Computed values

compound, symmetry, theory, magnetic moment per atom [Bohr magnetons per atom]
Fe₂O₉RhSr₃, "P4/mmm, tetragonal", r²SCAN+U, 0.67
Al₃Fe₂Zn, "P4/mmm, tetragonal", r2SCAN, 0.00
CrFeSc, "C2/m, monoclinic", r2SCAN, 0.55
K₂PaSe₆U₂, "C2/m, monoclinic", r²SCAN+rVV10, 0.64
Cl₆LiNaRh, "P3̄1c, trigonal", r2SCAN, 0.11
BaCa3Rh, P63/mmc, r2SCAN, 0.14
CoCuNi₆, "P4/mmm, tetragonal", r2SCAN, 0.74
Ni₁₅Sn₄V, "P4/mmm, tetragonal", r2SCAN, 0.00
F₇KNi₂Rb₂, "I4/mmm, tetragonal", r²SCAN+U, 0.00
CoPt₅, "Cmmm, orthorhombic", r2SCAN, 0.60
B₁₂H₁₂Mn, "C2/m, monoclinic", r²SCAN+rVV10, 0.00
BaCs₂O₇U₂, "I4/mmm, tetragonal", r²SCAN+U, 0.00